First-principles data

LC-ωPBE run on BeZnS2 (space group P-4m2) (remark: doubtful: it includes the strain energy of another functional's geometry) finished: formation energy referenced to the F-43m phases of ZnS and BeS = 33.19 meV atom⁻¹